Simulation summary

Calculations on Sc5N4 [#166] with r2SCAN meta-GGA yield an optical absorption per unit volume of a small spherical particle in water between 400 and 700 nm of 17 μm²/μm³ and an optical absorption per unit volume of a small spherical particle in water between 700 and 1350 nm of 13 μm²/μm³. Calculations on La4Pt3Si [#25] with r2SCAN meta-GGA yield a CIE 1976 lightness of 74, a CIE 1976 a* coordinate of 1, a CIELAB b* (+ yellow, − blue) of 3 and a CIELAB chroma of 3. With r²SCAN+rVV10, we obtain for Pd2Te3 [#167] a shear modulus μ of 17.5 GPa, an E-modulus of 49.0 GPa, a Poisson ratio (ν) of 0.40, a crystallographic density D_x of 8.05 g/cc, a modulus of hydrostatic compression of 78.5 GPa and a universal anisotropy index A^U of 1.8. Calculations on RbYCuSe3 [P21/m] with r²SCAN+rVV10 yield a centre of gravity of the occupied Se 4p states with respect to the Fermi energy of -1.96 eV.